Calculated properties

Calculations on N on O's site near the interface of SiO2 on Si(001) (depth 0.3 Å in Si (interface 2), site coordinated by 2 Si) with HISS (remark: one site in one model; shallow levels aren't counted; includes a wider rearrangement of the stack; its depth differs with its charge) yield a preferred charge state for a Fermi level at the Si valence-band edge of 1 e and a q(E$_F$ = E$_C$), Si of -1 e.
Calculations on Fe_i in the interfacial region of Si$_4$O$_5$N$_2$ on Si(001) (0.2 Å into the Si from interface 2, bonded to 1 N + 4 Si at charge +2, bonded to 1 N + 5 Si at charge -1) with TASK (remark: one site in one model; shallow levels aren't counted) yield a preferred charge state for a Fermi level at the Si valence-band edge of 1 e and a q(E$_F$ = E$_C$), Si of 0.00 e.